Calculated properties

Pt (111) in contact with Zr-terminated orthorhombic perovskite-structured CaZrO3 (010) by r2SCAN+rVV10 -> interfacial separation 2.12 Å
Co(0001) on Ti-ended Ti2AlC(0001) (211 MAX structure) by r2SCAN+rVV10 -> interfacial separation 2.17 Å